{"formula": "C₂₀H₁₂FeN₈Pd", "sg": "No. 2", "xc": "r2SCAN+rVV10", "2p orbital population per N atom (occupied states)": 3.3, "occupied N 2p band center relative to the valence band maximum [eV]": -4.88, "1s orbital population per H atom (occupied states)": 0.7, "occupied H 1s band center relative to the valence band maximum [eV]": -6.85}
{"formula": "C₉H₁₈N₄O₅", "sg": "No. 4", "xc": "r2SCAN+rVV10 shifted to the HSE06 gap", "direct optical absorption onset E_onset at 1 μm⁻¹ [eV]": 5.29, "calculated absorption threshold measured from the band-gap energy [eV]": 0.26, "direct optical absorption onset E_onset at 10 μm⁻¹ [eV]": 5.72, "absorption coefficient at 589 nm from direct transitions [per μm]": 0.00, "limiting efficiency of a 0.5-micrometre-thick solar cell based on the direct absorption spectrum [%]": 0.0}